We ran r2SCAN ΔSCF on r2SCAN+rVV10 geometries on a surface Zr atom (bonded to H and 6 O; 1.2 Å below the adsorbate-free surface's top heavy atom) beside intact adsorbed Si2H6 on (-111)-oriented monoclinic ZrO₂ after surface hydroxylation (4.5 × 10¹⁴ OH/cm² in bridging sites) (coverage 0.75 per nm²) (remark: its lab check passed, but had no case like this; its calibration, in a metal, may not carry over; a bond of the surface opens; less sure for a transition metal in a compound) and found that its binding energy E_b of the zirconium 3d5/2 level with respect to the vacuum level of the surface without adsorbates (calibrated to one measured line) is 186.14 eV.